Calculated properties

Calculations on a neutral vacancy on the silver sublattice (next to 4 Br and 2 Cl) in CsAgBr2Cl (I4/mmm) (30-site supercell, all Δμ = 0 relative to the elemental phases) with DFT (LDA) (remark: doubtful) yield an E_form of 1.3 eV.
With r2SCAN+D3(BJ), we obtain for neutral hydrogen in an interstitial position in TaNbN (P-3m1) (24-site supercell, all Δμ = 0 relative to the elemental phases) an E_form of 0.1 eV.
Calculations on a neutral In vacancy (site 1 of 2) in In2Ga2Al3N7 (R3m) (42-atom cell, from the pure elements) with DFT (r2SCAN) yield an E_form of 5.6 eV.
Calculations on a neutral H interstitial in YAg6Al4 (P-6m2) (33-atom cell, from the pure elements) with hybrid DFT (HSE06) (remark: doubtful: it includes the strain energy of another functional's geometry) yield an E_form of 0.5 eV.
With r2SCAN+SOC, we obtain for a neutral scandium antisite on the platinum site in CaScPt2Ga2 (P-3m1) (36-site supercell, all Δμ = 0 relative to the elemental phases) (remark: doubtful: it includes the strain energy of another functional's geometry) an E_form of 2.6 eV.
Calculations on a neutral vacancy on the molybdenum sublattice (site 3 of 4) in W5Mo7 (P2/m) (24-atom host supercell, Mo-rich regime) with hybrid DFT (HSE06) (remark: doubtful: it includes the strain energy of another functional's geometry) yield an E_form of 4.0 eV.
With DFT (LDA), we obtain for the neutral indium self-interstitial in Ca2RhIn3 (P63/mmc) (36-site supercell, all Δμ = 0 relative to the elemental phases) (remark: doubtful: it includes the strain energy of another functional's geometry) an E_form of 0.8 eV.
With vdW-DF2, we obtain for a neutral vacancy on the nitrogen sublattice (site 6 of 8) in In6GaAlN8 (Pm) (32-site supercell, all Δμ = 0 relative to the elemental phases) (remark: doubtful: it includes the strain energy of another functional's geometry) an E_form of 0.9 eV.
With rev-vdW-DF2, we obtain for a neutral titanium antisite on the niobium site in HfTi2NbN4 (P4mm) (32-site supercell, all Δμ = 0 relative to the elemental phases) (remark: doubtful: it includes the strain energy of another functional's geometry) an E_form of -1.5 eV.
Calculations on the neutral sodium self-interstitial in KNaTeBr6 (P312) (27-site supercell, all Δμ = 0 relative to the elemental phases) with BLYP (remark: doubtful: it includes the strain energy of another functional's geometry) yield an E_form of -1.6 eV.
Calculations on a neutral vacancy on the fluorine sublattice (site 2 of 6) in CsSnGaF6 (P1) (27-site supercell, all Δμ = 0 relative to the elemental phases) with hybrid DFT (HSE06) (remark: doubtful: it includes the strain energy of another functional's geometry) yield an E_form of 5.3 eV.
With DFT (PBEsol), we obtain for a neutral La vacancy (site 2 of 2) in La6NSe3S2 (C2/m) (36-atom cell, from the pure elements) an E_form of 2.8 eV.
With vdW-DF-C09, we obtain for a neutral vacancy on the tin sublattice in a sheet of Sn2HfF8 (33-site supercell, all Δμ = 0 relative to the elemental phases) (remark: doubtful: it includes the strain energy of another functional's geometry) an E_form of 3.5 eV.
Calculations on neutral nitrogen in an interstitial position in La3RhAl3Ge2 (P31m) (27-site supercell, all Δμ = 0 relative to the elemental phases) with DFT (r2SCAN) yield an E_form of -0.8 eV.
With DFT (LDA), we obtain for a neutral silver antisite on the lanthanum site in La2Ni3AgSi4 (P-4m2) (30-site supercell, all Δμ = 0 relative to the elemental phases) (remark: doubtful: it includes the strain energy of another functional's geometry) an E_form of 4.3 eV.
Calculations on a neutral vacancy on the phosphorus sublattice (site 1 of 2) in In5N3P2 (R3m) (30-site supercell, all Δμ = 0 relative to the elemental phases) with r2SCAN+SOC (remark: doubtful: it includes the strain energy of another functional's geometry) yield an E_form of 0.7 eV.